Calculated properties

## La2Ag3CuAl4 in C222, Ba substituting for La, 1 in 6
MACE-MPA-0 (machine-learned potential) results
energy of substitution: 0.98 eV

## Cs2MgI4 (100) surface in I4/mmm, d_slab = 8.7 Å
PBEsol+D3 results
ionisation energy: 4.76 eV